r2SCAN meta-GGA run on tetragonal Zn₂GeSiN₄ in No. 82 finished: lowest optical phonon frequency at Γ (imaginary shown as negative) = 178.1 1/cm, direction-averaged optical dielectric constant = 5.171, zero-frequency electronic refractive index (directional average) = 2.274, birefringence (ne − no) = -0.009
HSE06 hybrid DFT run on tetragonal MgHgZn₂Se₄ in No. 115, -4.5% biaxial strain in (001), no Poisson relaxation finished: lowest optical phonon frequency at Γ (imaginary shown as negative) = 20.37 1/cm
SevenNet-0 (machine-learned potential) run on tetragonal Ru₂PtPd in No. 123 finished: lowest optical phonon frequency at Γ (imaginary shown as negative) = -176.3 1/cm
DFT (PBEsol) run on tetragonal Ta₂W₅ in No. 139 finished: lowest optical phonon frequency at Γ (imaginary shown as negative) = 74.35 1/cm
optB88-vdW run on tetragonal AuCu₂Zn in No. 123 finished: lowest optical phonon frequency at Γ (imaginary shown as negative) = 91.99 1/cm
r2SCAN meta-GGA run on cubic platinum digermanide in No. 225 finished: lowest optical phonon frequency at Γ (imaginary shown as negative) = 162.6 1/cm
HSE06 hybrid DFT run on MnAl2 in P4/mmm (remark: doubtful) finished: lowest optical phonon frequency at Γ (imaginary shown as negative) = 154.6 1/cm
DFT (PBEsol) run on rhombohedral FrYSe₂ in No. 166 finished: lowest optical phonon frequency at Γ (imaginary shown as negative) = 48.67 1/cm, direction-averaged optical dielectric constant = 6.051, zero-frequency electronic refractive index (directional average) = 2.460, birefringence (ne − no) = -0.131
r2SCAN meta-GGA run on rhombohedral La₄Sc in No. 166, external pressure of 1 GPa finished: lowest optical phonon frequency at Γ (imaginary shown as negative) = 24.69 1/cm
EAM (force field) run on rhombohedral Ti₂PdAl₃ in No. 166 (remark: doubtful: it relaxed to a cell whose proportions differ from the given one's by over 8%) finished: lowest optical phonon frequency at Γ (imaginary shown as negative) = -72.73 1/cm
r2SCAN+D4 run on Sr2SiF8 in C2/m finished: lowest optical phonon frequency at Γ (imaginary shown as negative) = 76.13 1/cm, direction-averaged optical dielectric constant = 2.042, zero-frequency electronic refractive index (directional average) = 1.429
DFT (PBEsol) run on HfZr2TiN2 in Pm finished: lowest optical phonon frequency at Γ (imaginary shown as negative) = 53.20 1/cm, electron-phonon coupling strength λ = 0.366, electronic mean free path ℓ at 300 K = 5.601 nm
r2SCAN meta-GGA run on trigonal rubidium hafnium chloride in No. 164, in the unit cell of Rb₂TiCl₆ finished: lowest optical phonon frequency at Γ (imaginary shown as negative) = 42.84 1/cm, direction-averaged optical dielectric constant = 2.942, zero-frequency electronic refractive index (directional average) = 1.715, birefringence (ne − no) = -0.024
r2SCAN meta-GGA run on trigonal CdTiTeO₆ in No. 149 finished: lowest optical phonon frequency at Γ (imaginary shown as negative) = 89.70 1/cm, direction-averaged optical dielectric constant = 4.444, zero-frequency electronic refractive index (directional average) = 2.108, birefringence (ne − no) = -0.295
DFT (PBEsol) run on cubic In₃PtSn₈ in No. 221 finished: lowest optical phonon frequency at Γ (imaginary shown as negative) = 43.35 1/cm
PET-MAD-S 1.6 (machine-learned potential) run on Y4Ga2N in I4/mmm finished: lowest optical phonon frequency at Γ (imaginary shown as negative) = 79.50 1/cm